Calculated properties

Compound & System & Functional & Shortest O-H···N hydrogen bond length, from surface H to acceptor N [Å] & Largest Δd(Si-N) on adsorption [Å] & Largest Δd(C-N) on adsorption [Å] & Largest Δd(Si-H) on adsorption [Å] \\
\hline
SiH3(NEt2) adsorbed on α-cristobalite SiO2(101) with 4.9 single silanols per nm² & coverage 0.61 per nm², intact & r2SCAN+rVV10 & 1.67 & 0.035 & 0.021 & -0.011 \\